SiC (space group P63mc), Ga on Si's site at the stacking fault (4,1) on (0001), 4H polytype, Zhdanov numbers counted towards the Si face, charge -1 by r²SCAN (VASP) -> gallium Bader net charge at the nearest site to the fault plane 1.3 e, d_min(Ga–C) at the site closest to the fault plane 1.993 angstrom, Ga off-site displacement (site nearest the fault plane) 0.00 angstrom, Bader charge of Ga far from the fault 1.3 e, shortest Ga–C bond length far from the fault 1.995 angstrom, Ga off-site displacement (far from the fault plane) 0.00 angstrom
the gas-phase reaction ReBr2 → ReBr + Br by a collision-limit estimate on ωB97M-V//PBE0-D3(BJ) (remark: not checked against measurements; a ground state's spin is unsure) -> upper limit of log10 k∞ (k∞ in s⁻¹) at 200 °C -25.3, upper limit of log10 k∞ (k∞ in s⁻¹) at 300 °C -18.0, upper limit of log10 k∞ (k∞ in s⁻¹) at 400 °C -12.8
amorphous Si3N4 with 4.3 NH2 and 4.3 NH per nm², reaction N-[C4H8O]* + Ru(EtCp)2 → N-Ru(EtCp)* + [C4H8O]EtCp* (Ru(EtCp)2 = bis(ethylcyclopentadienyl)ruthenium) at a full inhibitor layer of butanal (bound by butanal → C4H8O*; 0.9 per nm²), 1.16 nm² cell, gas at 10 Pa by transition-state theory on ωB97M-V//r²SCAN+rVV10 (remark: not checked against measurements; a structure isn't fully relaxed; from a constrained structure, not a true saddle; its edge-sharing tetrahedra may be unusually reactive; one patch of a glass that a learned potential made; the slab has a lower form; with estimated vibrations) -> log10(k/s⁻¹) from the adsorbed state at 250 °C -48.1
indium gallium oxide (amorphous, 1 In per 2 Ga), O atom (bonded to 1 In and 3 Ga; 3.58 Å from the defect) at an O vacancy (charge 0; the missing O was bonded to 1 In and 2 Ga; nearest metals Ga at 1.6 Å, Ga at 1.7 Å, In at 2.2 Å, In at 3.3 Å and Ga at 3.5 Å) by r²SCAN (remark: not checked against measurements; a learned potential made the glass; with the core hole its sign may differ) -> O 1s BE shift (initial state only) vs. mean O BE of the defect-free film -0.18 eV, O 1s binding energy shift in the initial-state approximation, relative to the same atom without the defect -0.04 eV
SiHCl₂ adsorbed on Si-terminated IrSi(011) (axes b < a < c) by optB88-vdW//rev-vdW-DF2 (remark: the same calculation in rev-vdW-DF2 missed its lab check; some starts fell apart, so it may be short-lived) -> energy of formation from HCl(g), SiH₄(g) and H₂(g) -3.23 eV
the reaction Rh(cod)Cp(g) + 1/4 CH3CH2OH(g) → Rh(s) + cod(g) + CpH(g) + 1/4 CH2CO(g), cod: 1,5-cyclooctadiene by ωB97M-V with measured sublimation enthalpies (remark: this method missed its lab check) -> reaction enthalpy at 298 K 0.29 eV
gaseous Sn(SH)4, name: tetrakis(sulfanyl)tin by ωB97M-V//ωB97X-D3(BJ) -> S(3p) character of the attached electron's orbital at the anion's equilibrium geometry 51 %, Sn(5s) character of the attached electron's orbital at the anion's equilibrium geometry 26 %, Sn(5p) character of the attached electron's orbital at the anion's equilibrium geometry 18 %, root-mean-square (RMS) radius of the orbital occupied by the extra electron in the geometry-optimized anion 2.5 angstrom
gas-phase electron–WSCl₃ collision process yielding the WSCl₂⁺ fragment ion, a neutral Cl atom and 2 free electrons by r²SCAN-D4//ωB97X-D3(BJ) (remark: not checked against measurements) -> thermodynamic threshold (T = 0 K) 12.12 eV
Pt₅MgAs (space group No. 123), cell and coordinates from the r²SCAN meta-GGA by LAK -> ρ₀λ product along a (constant mean free path approximation) 16.0 ×10⁻¹⁶ Ω m², ρλ along the c axis at constant λ 18.0 ×10⁻¹⁶ Ω m², resistivity-mean free path product ρλ in the constant-λ approximation (from the orientationally averaged conductivity) 16.6 ×10⁻¹⁶ Ω m²
gas-phase reaction In(OMe) → In + OMe by a collision-limit estimate on ωB97M(2)//PBE0-D3(BJ) (remark: not checked against measurements; spin-orbit coupling is treated only roughly) -> upper limit of log10 k∞ (k∞ in s⁻¹) at 200 °C -21.6, upper limit of log10 k∞ (k∞ in s⁻¹) at 300 °C -15.1, upper limit of log10 k∞ (k∞ in s⁻¹) at 400 °C -10.6
monoclinic P21/c ZrO₂ with 6.25% cation-site Sm doping and 1.56% of O sites vacant for charge compensation, fully relaxed, single Zr₃₀Sm₂O₆₃ SQS by LDA (remark: not checked against measurements) -> energy relative to the polar o-phase (Pca2_1) -23.4 meV per formula unit
pair of neutral Ni and Br atoms in vacuum, lowest electronic state found, relative to the separated-atom limit by scalar-relativistic PBE0 (remark: not checked against measurements) -> V(r = 1.2 Å) 36.81 eV, V(r = 1.3 Å) 21.94 eV, V(r = 1.4 Å) 12.45 eV, V(r = 1.5 Å) 6.327 eV, V(r = 1.6 Å) 2.385 eV, V(r = 1.8 Å) -1.681 eV